First-principles data

Task: estimate the r²SCAN result for Cs2AuCuTeSe [P1].
Answer: K0 14 GPa

Task: estimate the r²SCAN result for Sc substituting for Zr (next to 2 Ni and 10 Si) in Zr2NiSi3 [Fmmm] (1 in 8).
Answer: cell length a 7.419 Å, unit-cell edge length b 7.705 Å, lattice parameter c 13.33 Å, average of the 12 shortest interatomic distances from the doping site 2.913 Å and volume change per atom 0.292 %

Task: estimate the r2SCAN+SOC result for Y3Pt2AgIn3 [P31m].
Answer: density of states within about 0.4 eV of the Fermi energy 0.447 states/eV per atom

Q: What does HISS give for the (001) facet of potassium biselenite (KHSeO3) [P-1] (11.7 Å thin film)?
A: The calculated direct band gap is 6.439 eV.